formula; symmetry; system; theory; remark; formation energy from the elements [eV/atom]; lab value
GeSe; P63/mmc; -; TM; doubtful: it includes the strain energy of another functional's geometry; -0.12; GeSe (Pnma): formation enthalpy -50.3 kJ/mol (298.15 K)
Hf1 O6 Pb2 Ti1; P4/mmm, tetragonal; -; DFT (r2SCAN); -; -2.68; -
UGeSe; I4/mmm; -; DFT (LDA); -; -0.75; -
O6 Pb3 Sc2; I4/mmm, tetragonal; -; MACE-MPA-0 (machine-learned potential); -; -2.19; -
C2 Cr1 N2 W3; P-6m2, hexagonal; -; MACE-MPA-0 (machine-learned potential); -; -0.10; -
B1 Ga3 P4; I-42m, tetragonal; I-42m atomic arrangement; DFT-PBEsol; -; -0.31; -
C16H22Br6F2N2Sn; P-1, triclinic; -; PET-MAD-S 1.6+D3(BJ) (machine-learned potential); -; -0.35; -
Ag2 Cu1 In1; P3m1, trigonal; -; DFT (r2SCAN); -; 0.12; -